Calculations on orthorhombic TaNiB2 (Pnma) with DFT (r2SCAN) yield a stiffness coefficient c11 of 537 GPa, a stiffness coefficient c12 of 211 GPa, a stiffness coefficient c13 of 136 GPa, a stiffness coefficient c22 of 535 GPa, a stiffness coefficient c23 of 184 GPa and a stiffness coefficient c33 of 586 GPa. Calculations on tetragonal TaMn2Al5 (I4/mmm) with DFT (r2SCAN) yield a stiffness coefficient c11 of 224 GPa, a stiffness coefficient c12 of 70.1 GPa, a stiffness coefficient c13 of 59.1 GPa, a stiffness coefficient c33 of 182 GPa, a stiffness coefficient c44 of 114 GPa and a stiffness coefficient c66 of 120 GPa.